{"formula": "BaNi₃", "sg": "R3̄m, no. 166", "case": "-1.5% equibiaxial strain in (0001)", "xc": "r2SCAN", "V/N [Å³/atom]": 18.7}
{"formula": "CaMn2O3", "sg": "Cmmm", "xc": "PBEsol", "remark": "without LO-TO splitting", "highest phonon wavenumber at q = 0 (without LO–TO splitting) [cm-1]": 627}
{"formula": "Mg2ZnAl", "sg": "P21/m", "case": "P21/m order with 100% unlike pairs", "xc": "PBEsol", "V/N [Å³/atom]": 18.5}
{"formula": "MgAg₂TiSe₄", "sg": "I4̄, no. 82", "xc": "PBEsol", "hole conductivity effective mass (directional harmonic mean) [m_0]": 0.892, "shear modulus (VRH average) [GPa]": 9.76, "aggregate Young's modulus Y (VRH) [GPa]": 27.65, "second-order elastic constant C11 [GPa]": 66.51, "second-order elastic constant C12 [GPa]": 50.23}
{"formula": "CaSi₂O₅", "sg": "C2/c, no. 15", "case": "with the lattice vectors of CaGe₂O₅", "xc": "HSE06", "calculated band gap [eV]": 5.47}
{"formula": "TaW₂Ag", "sg": "Fm3̄m, no. 225", "xc": "r2SCAN", "density of states N(E) averaged over approximately EF ± 0.2 eV [states/eV per atom]": 0.839}
{"formula": "CsPbCO₃F", "sg": "P6̄m2, no. 187", "xc": "PBEsol", "B0 [GPa]": 49}
{"formula": "CrPt7", "sg": "I4/mmm", "xc": "r2SCAN", "calculated band gap [eV]": 0.00}